Calculated properties

Calculations on Lu2PtSi (Amm2) with r²SCAN yield a Lu 5d orbital occupancy per atom of 2.1, a normalized first moment of the occupied Lu 5d projected density of states about EF of -2.55 eV, a Lu 4f orbital occupancy per atom of 14, a normalized first moment of the occupied Lu 4f projected density of states about EF of -4.69 eV, a Pt 5d orbital occupancy per atom of 8.9 and a normalized first moment of the occupied Pt 5d projected density of states about EF of -3.70 eV. With r2SCAN+rVV10, we obtain for Co3IrTe8 (C2/m) a Te 5p orbital occupancy per atom of 4.1 and a normalized first moment of the occupied Te 5p projected density of states about EF of -3.39 eV. Calculations on triclinic C₉H₉N₃O₂ (No. 2) with r2SCAN+rVV10 yield a N 2p orbital occupancy per atom of 2.7 and a DOS-weighted average of E − E_VBM over occupied N 2p states of -5.72 eV. Calculations on monoclinic C₂₄H₂₆Cl₁₄N₄Si (No. 12) with r2SCAN+rVV10 yield a C 2p orbital occupancy per atom of 2.8, a DOS-weighted average of E − E_VBM over occupied C 2p states of -5.31 eV, a Cl 3p orbital occupancy per atom of 5.2 and a DOS-weighted average of E − E_VBM over occupied Cl 3p states of -2.61 eV. With r²SCAN, we obtain for hexagonal TiTa₄Se₈ (No. 194) a Ti 3d orbital occupancy per atom of 2.8, a normalized first moment of the occupied Ti 3d projected density of states about EF of -2.32 eV, a Ta 5d orbital occupancy per atom of 4.0, a normalized first moment of the occupied Ta 5d projected density of states about EF of -2.88 eV, a Se 4p orbital occupancy per atom of 4.4 and a normalized first moment of the occupied Se 4p projected density of states about EF of -3.80 eV. Calculations on rhombohedral Hf₂Co₃Sn₂ (No. 160) with r²SCAN yield a Hf 5d orbital occupancy per atom of 3.2, a normalized first moment of the occupied Hf 5d projected density of states about EF of -2.59 eV, a Co 3d orbital occupancy per atom of 7.9, a normalized first moment of the occupied Co 3d projected density of states about EF of -1.97 eV, a Sn 5s orbital occupancy per atom of 1.3 and a normalized first moment of the occupied Sn 5s projected density of states about EF of -8.48 eV. With r²SCAN, we obtain for monoclinic Zr₈Fe₂Rh (No. 12) a Zr 4d orbital occupancy per atom of 3.1, a normalized first moment of the occupied Zr 4d projected density of states about EF of -1.85 eV, a Fe 3d orbital occupancy per atom of 6.9, a normalized first moment of the occupied Fe 3d projected density of states about EF of -1.83 eV, a Rh 4d orbital occupancy per atom of 8.3 and a normalized first moment of the occupied Rh 4d projected density of states about EF of -3.17 eV. Calculations on monoclinic CdGa₂Br₆ (No. 15) with r2SCAN+rVV10 yield a Cd 4d orbital occupancy per atom of 10, a DOS-weighted average of E − E_VBM over occupied Cd 4d states of -6.97 eV, a Ga 4s orbital occupancy per atom of 1.1, a DOS-weighted average of E − E_VBM over occupied Ga 4s states of -6.24 eV, a Ga 4p orbital occupancy per atom of 1.7 and a Br 4p orbital occupancy per atom of 5.4.